{"compound": "amorphous In-Ga-Zn oxide (In:Ga:Zn = 10:1:1)", "system": "O atom (bonded to 4 In at 2.10 to 2.25 Å), defect-free, quenched sample 2", "method": "r²SCAN with semicore states", "remark": "such values missed their lab check; a learned potential made the glass", "¹⁷O quadrupole coupling constant (C_Q) [MHz]": 1.93}
{"compound": "Si(100)-(2×1) with H-Si-Si-H surface dimers (one H per dimer atom)", "system": "reaction Si-H* + MoCl5 → Si-Cl* + MoHCl4 at a full inhibitor layer of butylphosphonic acid (bound by BuPO3H2 + H* → PC4H10O3* + H2; 5.1 per nm²), in-plane cell area 1.18 nm², pressure of the gas 10 Pa", "method": "transition-state theory on optB88-vdW//r²SCAN+rVV10", "remark": "not checked against measurements; a surface atom is drawn up, over an unknown barrier; from a constrained structure, not a true saddle; other bonds change too; with estimated vibrations", "base-10 logarithm of the unimolecular rate constant from the adsorbed state in s⁻¹ at 400 °C": -8.9}
{"compound": "surface-fluorinated β-Ga2O3(010), 11.6 F nm⁻²", "system": "ligand transfer F* + Al(C2H5)3 → C2H5* + AlF(C2H5)2, which hands C2H5 to a top Ga atom (originally bonded to 3 F and 2 O), surface area of 1.37 nm² per cell", "method": "ωB97M-V//r²SCAN+rVV10", "remark": "not checked against measurements; a ligand has nearly transferred in the adsorbed state; the surface is metastable, as it has a lower form", "initial-state adsorption energy E_ads (negative values indicate binding) [eV]": -2.72}
{"compound": "reduced-density amorphous InGaZnO4 (ρ = 5.24 g cm⁻³)", "system": "O atom (bonded to 2 In and 2 Zn; 3.72 Å from the defect) at interstitial H (charge +1; as a hydroxyl; nearest metals Ga at 2.4 Å, Zn at 2.5 Å, In at 2.9 Å, Zn at 2.9 Å and Zn at 3.0 Å)", "method": "r2SCAN", "remark": "such values missed their lab check; a learned potential made the glass; includes a lasting rearrangement of the glass", "¹⁷O quadrupole coupling constant (C_Q) [MHz]": 1.37, "quadrupole asymmetry parameter η": 0.64}
{"compound": "gas-phase dissociation OtBu → tBu + O", "system": "parent molecule: tert-butoxyl radical", "method": "B2GP-PLYP-D3(BJ)//ωB97X-D3(BJ)", "remark": "not checked against measurements", "D_0 [eV]": 3.79}
{"compound": "bond-breaking step that turns adsorbed CH3CH(CH3)CH3 into adsorbed CH3C(CH3)CH3 plus hydrogen adatom on Hf/N-terminated HfN(100)", "method": "RPBE//rev-vdW-DF2", "remark": "the program warned about an electronic state; the reactant is unbound in this method, so this means little", "E_a from the adsorbed reactant [eV]": 1.71}
{"compound": "two-atom system of uncharged Pt and Hg in free space", "system": "lowest electronic state identified", "method": "scalar-relativistic r²SCAN", "ε_HOMO(R = 1.6 Å) [eV]": -5.17, "ε_HOMO(R = 1.8 Å) [eV]": -5.04, "ε_HOMO(R = 2 Å) [eV]": -4.83, "ε_HOMO(R = 2.2 Å) [eV]": -4.62, "ε_HOMO(R = 2.4 Å) [eV]": -4.62}
{"compound": "reaction Ti(CH3)2Cp2* → Ti(CH2)(CH3)Cp2* + H* on Si-terminated C54-TiSi2(111)", "method": "RPBE//rev-vdW-DF2", "transition-state level on the energy profile, with the gas-phase reactant as zero [eV]": 1.18}
{"compound": "gaseous MoO2Cl2(NHMe2)", "method": "PBE0-D3(BJ)", "d_Mo-O (central atom-ligand bond) [Å]": 1.674, "d_min(Mo-Cl), central atom to ligand [Å]": 2.283, "upper end of the range of central Mo to ligand Cl distances [Å]": 2.345, "d_Mo-N (central atom-ligand bond) [Å]": 2.310, "IAO charge on the central Mo [e]": 1.59, "central-atom Mo charge from Bader charge analysis [e]": 2.52}
{"compound": "amorphous Al2O3 with 7.2×10¹⁴ OH/cm²", "system": "reaction [CH3O3S]* + MoCl5 → Cl* + [CH3O3S]MoCl4 at a full inhibitor layer of methanesulfonic acid (bound by MeSO3H + OH* → CH3SO3* + H2O; 3.6 per nm²), in-plane cell area 1.11 nm², pressure of the gas 10 Pa", "method": "transition-state theory on HSE06-D3(BJ)//r²SCAN+rVV10", "remark": "not checked against measurements; in the adsorbed product the ligand only bridges to the surface; one patch of a glass that a learned potential made; the slab has a lower form; with estimated vibrations", "−k_B d ln k_des/d(1/T) of the gaseous product at 400 °C [eV]": 1.55, "decadic logarithm of the rate constant for release of the gaseous product from the surface in s⁻¹ at 400 °C": 9.1}
{"compound": "Mg-Nb co-doped wurtzite GaN with 25% Mg and 12.5% Nb on the cation sites", "system": "fully relaxed, single Ga30Mg12Nb6N48 SQS", "method": "LDA", "remark": "not checked against measurements", "c-axis longitudinal speed of sound under open-circuit conditions [km s⁻¹]": 7.16}
{"compound": "single In impurity in organosilicate low-k glass (SiCOH) with one methyl group for each three Si", "system": "in the +1 charge state, mean over the most stable site of each cell", "method": "r2SCAN", "remark": "the glass is a bond-switching model", "In Bader charge [e]": 0.90, "total magnetic moment [Bohr magnetons]": 0}
{"compound": "amorphous HfF4", "system": "reaction Hf* + F* + SiH4(g) → HfH* + SiH3F(g) at a top Hf atom (originally bonded to 6 F), 1.39 nm² cell", "method": "HSE06-D3(BJ)//r²SCAN+rVV10", "remark": "not checked against measurements; one site of one small amorphous model", "reaction energy of ligand uptake [eV]": 1.14}
{"compound": "the midpoint of the slip by 1/2[1-11] on (110) in a random bcc Mo0.75Nb0.25 alloy", "system": "without segregation", "method": "r2SCAN", "remark": "not checked against measurements", "γ-surface energy [mJ/m²]": 1570}
{"compound": "gaseous IrF3(OH)⁺", "system": "singlet, cation of: trifluoro(hydroxo)iridium", "method": "B2GP-PLYP-D3(BJ)//ωB97X-D3(BJ)", "remark": "a ground state's spin is unsure", "singlet–triplet electronic energy gap (E_T − E_S) [eV]": 0.48, "electronic energy difference E(quintet) − E(singlet) [eV]": 0.70}
{"compound": "bare (0001) face of cobalt", "system": "reaction MoO2Cl2 → MoO2Cl* + Cl* at a full inhibitor layer of 3-hexyne (bound by hexyne → C6H9* + ½ H2; 3.4 per nm²), less one molecule per cell,, in-plane cell area 1.47 nm², pressure of the gas 10 Pa", "method": "transition-state theory on rev-vdW-DF2//r²SCAN+rVV10", "remark": "not checked against measurements; from a constrained structure, not a true saddle; the reference layer relaxed to a lower form; with estimated vibrations", "Arrhenius activation energy of the reaction from the adsorbed state at 400 °C [eV]": 0.01, "base-10 logarithm of the unimolecular rate constant from the adsorbed state in s⁻¹ at 400 °C": 13.1, "log10(k_−1/s⁻¹) for the reverse step at 400 °C": 12.8, "log10 of the gross forward rate per site in s⁻¹ at 400 °C, not corrected for the reverse reaction": 4.2}
{"compound": "a-GaZnO (Ga:Zn = 1:2)", "system": "Zn atom (bonded to 4 O; 2.50 Å from the defect) at an O vacancy holding one H (charge +1; as H on metal; the missing O was bonded to 2 Ga and 1 Zn; nearest metals Ga at 1.8 Å, Zn at 1.9 Å, Zn at 2.5 Å, Ga at 3.2 Å and Zn at 3.6 Å)", "method": "HSE06 on r²SCAN geometries", "remark": "such values missed their lab check; a learned potential made the glass; includes a lasting rearrangement of the glass", "zinc-67 quadrupolar coupling C_Q [MHz]": 21.3}
{"compound": "the reaction CH3CNH* → CH2CNH* + H* on Rh(111)", "method": "RPBE//rev-vdW-DF2", "remark": "not checked against measurements", "ΔE_rxn (species adsorbed separately) [eV]": 0.35}
{"compound": "gaseous Ir(EtCp)(CO)", "system": "name: carbonyl(ethylcyclopentadienyl)iridium", "method": "ωB97M-V//ωB97X-D3(BJ)", "Ir-centred 5d character of the orbital holding the additional electron in the structurally relaxed anion [%]": 52, "C-centred 2p character of the orbital holding the additional electron in the structurally relaxed anion [%]": 38, "O-centred 2p character of the orbital holding the additional electron in the structurally relaxed anion [%]": 8, "excess-electron orbital RMS radius (optimised anion) [Å]": 1.9}
{"compound": "TaNBr/ε-TaN(10-11) (N-terminated surface)", "method": "rev-vdW-DF2", "Bader charge on the adsorbate (net) [e]": 0.04, "work function change upon adsorption at one adsorbate per 1.12 nm² [eV]": 0.33, "highest-frequency harmonic mode of the adsorbate [cm-1]": 682}
{"compound": "beta-Si3N4", "system": "As_Si, net magnetization 1 μB (q = 0), 0 μB (q = -1), metastable geometry for q = 0", "method": "DD-r²SCAN", "remark": "it has rearranged away from the named sites; one charge is never the lowest (negative U); such barriers missed their lab check, and real ones can be far lower", "Marcus-theory energy barrier to hole capture, initial charge -1 [eV]": 0.48}
{"compound": "splitting of surface-bound MoOI4 into surface-bound MoI4 and one oxygen adatom on the molybdenum/silicon-terminated (110) face of tetragonal MoSi2", "method": "harmonic transition-state theory on optB88-vdW//rev-vdW-DF2", "remark": "the same calculation in rev-vdW-DF2 missed its lab check on barriers", "log10 k_f(200 °C) in s⁻¹": 4.3, "log10 k_f(300 °C) in s⁻¹": 5.8, "log10 k_f(400 °C) in s⁻¹": 6.8, "log₁₀(k_−1/s⁻¹), reverse step, per site with θ = 1 for each reacting adsorbate, T = 300 °C": 0.7, "log10 of the reactive sticking coefficient at 300 °C": 0.0}
{"compound": "gaseous ScCl3(AsH3)", "system": "name: (arsine)trichloroscandium", "method": "ωB97X-D3(BJ)", "zero point energy (ZPE) [eV]": 0.784, "lowest harmonic vibrational frequency [cm-1]": 32, "harmonic wavenumber of the highest-frequency mode [cm-1]": 2363}
{"compound": "Cu(100) (clean surface)", "system": "ordered monolayer of the phosphonic acid C4H11O3P (R-PO(OH)2 → RPO3H* + ½ H2, R = butyl)", "method": "optB88-vdW on rev-vdW-DF2 geometries", "remark": "this kind of calculation missed its lab check; at one density or more, a proton has passed between the heads, so the equation gives their average form", "optimal packing density among 3.94, 4.51 and 5.26 (lowest energy per molecule) [molecules/nm²]": 4.51}
{"compound": "single Pd atom on freestanding 1H-MoSe2 monolayer with an Se divacancy formed by removing the top and bottom Se atoms of one column", "method": "r²SCAN+rVV10", "remark": "this method missed its lab check", "E_sheet + E_free atom − E_sheet+atom at the most stable site [eV]": 4.28, "relative energy of the permeation transition state (reference: isolated atom) [eV]": -1.72, "lowest-energy-site energy with respect to bulk palladium [eV]": 0.16, "energy relative to bulk Pd at the transition state for passing through [eV]": 2.72, "energy at the global minimum site vs. adatom on the pristine sheet [eV]": -1.79, "transition-state energy of through-layer migration, adatom on the pristine layer as reference [eV]": 0.77}
{"compound": "Li2RhGa", "space_group": "F-43m", "system": "r2SCAN structure", "method": "r²SCAN + Boltzmann transport with a constant mean free path", "remark": "not checked against measurements", "transverse orbital magnetoresistance Δρ/ρ at Bλ = 100 T nm (averaged over three axes) [%]": 0.59, "transverse orbital magnetoresistance Δρ/ρ at Bλ = 1000 T nm (averaged over three axes) [%]": 20, "longitudinal orbital MR (three-axis average, field × mean free path = 100 T nm) [%]": 0.22, "longitudinal orbital MR (three-axis average, field × mean free path = 1000 T nm) [%]": 5.4}
{"compound": "[Cr(NH3)2(H2O)4]³⁺ + NH3 ⇌ [Cr(NH3)3(H2O)3]³⁺ + H2O in water", "method": "PBE0-D3(BJ)/SMD//B3LYP-D4 with no outer waters", "remark": "the same calculation in ωB97M-V/SMD missed its lab check; the method's mean absolute error on like measurements is 8.8 log units", "log10 K_assoc at T = 25 °C": 7.8}
{"compound": "amorphous oxide with a metal composition of In:Ga:Zn = 3:1:2", "system": "O atom (bonded to 2 Ga and 1 Zn at 1.88 to 2.07 Å), defect-free, melt-quenched sample 4", "method": "HSE06 on r²SCAN geometries", "remark": "such values missed their lab check; a learned potential made the glass", "¹⁷O quadrupole coupling constant (C_Q) [MHz]": 4.22}
{"compound": "SiGe cluster model GeH(SiH3)F-H undergoing Ge-H oxidation by aqueous HO2⁻", "system": "reactants plus 3 explicit H2O, etchant conc. 1 M, multistep oxidative route", "method": "DLPNO-CCSD(T)/CBS//B3LYP-D4 plus ωB97M-V/SMD solvation", "remark": "this method missed its lab check; ωB97M-V's barriers for Ge and SiGe are far above those from measured etch rates", "largest free energy barrier at 25 °C measured from the reactants or any preceding minimum [kJ mol⁻¹]": 101.7, "log10 of the Eyring rate constant per bond (s⁻¹) at 25 °C and 1 M etchant": -5.0}
{"compound": "4H-SiC", "system": "V_Si-O_C associate, at the h site of C and the k site of Si, spin moment 2 μB in charge state 0 and 1 μB in charge state -1", "method": "r²SCAN + one-dimensional multiphonon theory with HSE06 coupling", "remark": "from an extrapolated curve; other routes probably dominate; such values missed their lab check badly, and real capture can be far faster", "electron-capture cross section of the 0 charge state at 300 K, direct multiphonon process [cm²]": 1.5e-19}
{"compound": "ZrSi2", "space_group": "Cmcm", "system": "C_i", "method": "LAK + defect scattering theory", "remark": "not checked against measurements", "Δρ_0,avg/c in the dilute limit [μΩ cm per at.%]": 42.5}
{"compound": "polar Pca2₁ phase of ZrO2 with 3.12 cat.% Ba and compensating vacancies on 1.56% of O sites", "system": "Zr31BaO63 SQS (one configuration), (001) film strained biaxially by 0%, collective polarization reversal with role reversal of polar and spacer layers", "method": "r2SCAN", "remark": "the same calculation in r2SCAN+rVV10 missed its lab check; real films switch at far lower fields", "theoretical intrinsic coercivity from the steepest slope of the polarization-reversal path, forward [MV/cm]": 9.3, "ideal coercive field from the steepest point of the switching energy profile, backward [MV/cm]": 7.0}